AM05 gives triclinic Rb₂K₂Ag₂AsP [P1, No. 1] (P1 order with 50% unlike pairs) (remark: doubtful: it includes the strain energy of another functional's geometry) a formation energy of -0.3 eV per atom.